Calculated properties

Within PBEsol, NaLiZnSiSe4 (Pc) is found to have a lowest zone-centre optic mode frequency (negative when imaginary) of 35.58 cm^-1, a mean clamped-ion dielectric constant of 5.331 and a static refractive index n(0) averaged over directions of 2.309. Within PET-OMat-S (machine-learned potential), Hf2Al (I4/mcm) (in the unit cell of Hf2Si) is found to have a lowest zone-centre optic mode frequency (negative when imaginary) of 69.35 cm^-1. Mg2Si (Fm-3m) (at a pressure of 3 GPa) was studied in PET-MAD-S 1.6 (machine-learned potential), where its lowest zone-centre optic mode frequency (negative when imaginary) equals 287.8 cm^-1. Within HSE06, Ba2Sr3Pd (Immm) ((001) plane strained biaxially by -2.4%, remaining dimensions unchanged) is found to have a lowest zone-centre optic mode frequency (negative when imaginary) of 31.15 cm^-1. VCrIr3Mn3 (P-6m2) (-2% strain applied along the [11-20] axis) was studied in SevenNet-l3i5 (machine-learned potential), where its lowest zone-centre optic mode frequency (negative when imaginary) equals -26.42 cm^-1. Within PET-OMat-S (machine-learned potential), NbTi3Si4 (Pmm2) is found to have a lowest zone-centre optic mode frequency (negative when imaginary) of 102.7 cm^-1. Within PET-MAD-S 1.6 (machine-learned potential), TiZrSn2Bi2 (P4mm) is found to have a lowest zone-centre optic mode frequency (negative when imaginary) of 60.30 cm^-1. Within PBEsol, CaSO4 (Cmcm) is found to have a lowest zone-centre optic mode frequency (negative when imaginary) of -37.27 cm^-1.